Computed values

Compound  Space group  System  Functional  Ionization potential [eV]
MgCu₂TiO₄ (magnesium copper titanium oxide)  C2/m  (010)-oriented surface, 4.6 Å thick film  PBE  4.5